Computed values

Au3La in No. 225 | r2SCAN | optical dielectric constant (real part, 633 nm): -17 | optical dielectric constant (imaginary part, 633 nm): 16
AgCu2Mg6 in No. 71 | r2SCAN | optical dielectric constant (real part, 633 nm): -25 | optical dielectric constant (imaginary part, 633 nm): 13
Rh3Ni2W in No. 65 | r2SCAN | optical dielectric constant (real part, 633 nm): -6.1 | optical dielectric constant (imaginary part, 633 nm): 41
Al3PtLa in No. 62 | r2SCAN | optical dielectric constant (real part, 633 nm): 2.9 | optical dielectric constant (imaginary part, 633 nm): 21